DFT results

## nickel(II) selenide [P-3m1, #164]
r2SCAN results
density of states within about 0.2 eV of the Fermi level: 0.836 states/eV per atom
mean Fermi velocity: 3.686 10⁵ m/s

## AuC₂Nb₄Si [P-6m2, #187]
HSE06 results
remark: doubtful: it includes the strain energy of another functional's geometry
formation energy: -0.59 eV/atom